Calculated properties

| Formula | System | Functional | Remark | Result |
|---|---|---|---|---|
| clean copper (111) surface | reaction Hhfac → hfac* + H* (by O-H scission; Hhfac = hexafluoroacetylacetone (enol)), 0.88 nm² supercell | r2SCAN+rVV10 | - | net Bader charge of the reacting Cu atom at the TS 0.14 e; net Bader charge of the reacting O atom at the TS -1.13 e; net Bader charge of the reacting H atom at the TS 0.18 e |
| OH-covered Cu2O(100) (5.6 bridging OH per nm²), a model for native Cu oxide | reaction Hf(NMe2)4 → Hf(NMe2)3* + NMe2* (Hf(NMe2)4 = tetrakis(dimethylamido)hafnium) at a full inhibitor layer of 3-hexyne (bound by hexyne + H* → C6H11*; 2.8 per nm²), less one molecule per cell,, 1.43 nm² supercell | r2SCAN+rVV10 | an unconfirmed saddle | net Bader charge of the reacting Cu atom at the TS 0.70 e; net Bader charge of the reacting O atom at the TS -1.29 e; net Bader charge of the reacting Hf atom at the TS 2.44 e; net Bader charge of the reacting N atom at the TS -1.15 e |